{"formula": "Ba2YB2O6Cl", "sg": "P21/m, No. 11", "case": "neutral Va(B) (site 1 of 2), simulation box of 48 atoms", "xc": "DFT-HSE06", "calculated widest gap near the Fermi level [eV]": 3.150, "calculated gap between filled and empty levels [eV]": 1.788, "net spin moment of the cell [μB]": 1, "largest spin moment on one atom [μB]": 0.401}
{"formula": "FePt2Au", "sg": "R-3m, No. 166", "xc": "HSE12s", "calculated band gap [eV]": 0.00}
{"formula": "InAl4P3Sb2(11-20) surface", "sg": "R3m, No. 160", "case": "8.2 Å thin film", "xc": "DFT-HSE06", "mean distance to the nearest neighbour [Å]": 2.420, "distance between the film's outermost nuclei [Å]": 7.283, "shortest distance between two atoms [Å]": 2.309}
{"formula": "Y2PtZn3", "sg": "Pmm2, No. 25", "case": "neutral Va(Zn) (next to 3 Zn), 24-atom supercell, referenced to the pure elements", "xc": "DFT (LDA)", "remark": "doubtful: it includes the strain energy of another functional's geometry", "formation energy [eV]": 1.60}
{"formula": "TiPd5Si", "sg": "P4/mmm, No. 123", "xc": "HISS", "density of states within about 0.4 eV of the Fermi level [states/eV per atom]": 0.340}
{"formula": "In8Se7S", "sg": "P3m1, No. 156", "xc": "r²SCAN+D4", "calculated widest gap near the Fermi level [eV]": 0.856, "calculated gap between filled and empty levels [eV]": 0.856}
{"formula": "In5Ga2P3As4", "sg": "Cm", "case": "neutral As vacancy (site 2 of 4), 42-atom cell, from the pure elements", "xc": "MACE-MPA-0 (machine-learned potential)", "formation energy [eV]": 1.76}
{"formula": "ditungsten carbide(11-20) surface", "sg": "P-31m, No. 162", "case": "5.2 Å thin film", "xc": "r²SCAN+SOC", "work function [eV]": 4.00, "experimental value": "W2C (phase not stated): work function = 4.58 eV (Richardson value, A = 190 A/cm2K2, thermionic emission)"}
{"formula": "MnFe4PtNi2", "sg": "Cm", "xc": "DFT-r2SCAN", "calculated band gap [eV]": 0.00}
{"formula": "NbMoSe2Te2", "sg": "Cm, No. 8", "case": "2D sheet, thickness 1 layer", "xc": "DFT (LDA)", "density of states within about 0.2 eV of the Fermi level [states/eV per atom]": 0.753}
{"formula": "BiRhF6", "sg": "R-3, No. 148", "case": "Ru(Rh), 1-in-4 replacement", "xc": "DFT-r2SCAN", "net spin moment of the cell [μB]": 1, "largest spin moment on one atom [μB]": 0.732}
{"formula": "BaLaMn2S5", "sg": "P4/mmm, No. 123", "xc": "r²SCAN+rVV10", "remark": "not the ground state", "density of states within about 0.4 eV of the Fermi level [states/eV per atom]": 0.149, "spin polarisation near the Fermi level [%]": 95.84, "largest spin moment on one atom [μB]": 4.050}